* beta-aluminum titanate (space group Cmcm, No. 63), Cr at the Al position, Cr doping level: 8.33%: PBEsol+SOC net spin magnetic moment per cell 3 Bohr magnetons, largest atomic spin magnetic moment 2.682 Bohr magnetons, largest orbital moment magnitude on any atom 0.033 Bohr magnetons
* dizirconium silicide (space group P-62m, No. 189): r2SCAN average DOS within approximately ±0.2 eV of the Fermi level 0.619 states/eV per atom
* SrNi2Sb2 (space group P4/nmm), (100) surface, 4.5 Å film: PBEsol surface formation energy 0.77 J/m^2
* (110)-oriented AgAl2Ti surface (space group P4mm, No. 99), t_film = 4.2 Å: r2SCAN average nearest-neighbour interatomic distance 2.695 angstrom, distance between the top and bottom atomic planes of the slab 2.496 angstrom, minimum interatomic distance 2.685 angstrom
* BeCdSe2 (space group Pna21), (100) surface, 6.7 Å film: HISS calculated band gap 3.40 eV
* Al3Mo2V2 (space group R-3m, No. 166), W at the Mo position, sublattice concentration 1/8: r2SCAN lattice parameter a 4.342 angstrom, unit-cell edge length c 18.60 angstrom, average nearest-neighbor distance at the 14-coordinate dopant site 2.840 angstrom, ΔV/V (per-atom volumes) 0.060 %
* ZrCo3B2 (space group R-3m): r2SCAN average DOS within approximately ±0.4 eV of the Fermi level 0.498 states/eV per atom
* (11-20)-oriented AsCuSSi surface (space group R3m, No. 160), t_film = 9.4 Å: r2SCAN IP 5.26 eV
* Ag4Pt4ScY3 (space group Cm, No. 8): r2SCAN mean separation ⟨d⟩ between yttrium and its 11 closest neighbors 3.081 angstrom, mean separation ⟨d⟩ between scandium and its 11 closest neighbors 3.052 angstrom
* (101)-oriented Hf4NiSn surface (space group P4/mcc, No. 124), t_film = 4.2 Å: r2SCAN+rVV10 vacuum work function 4.10 eV
* (100)-oriented BiO3V surface (space group Pnma, No. 62), t_film = 5.6 Å: HSE12 (remark: doubtful: this k-mesh is coarse for a metal) electron affinity χ 2.98 eV
* Hf4Ti2Si3Ge (space group Amm2): HSE06 calculated band gap 0.00 eV
* AuPd6Zn2 (space group Fmmm, No. 69): r2SCAN atomic volume 14.8 Å³ per atom
* Mg3O4Zn (space group C2/c, No. 15), neutral Mg vacancy defect (site 1 of 2), 32-atom simulation cell: PBEsol (remark: doubtful: the moment doesn't fit the electron count, so bands are partly filled on this k-mesh) net spin magnetic moment per cell 1.862 Bohr magnetons, largest atomic spin magnetic moment 0.208 Bohr magnetons
* Hf3Zr2S2Se8 (space group Cm): HSE06+D3(BJ) (remark: doubtful) conduction-band effective mass 0.54 m0
* SrGa6 (space group P4/mmm): HSE06 (remark: doubtful: it includes the strain energy of another functional's geometry) ΔE_f -0.28 eV/atom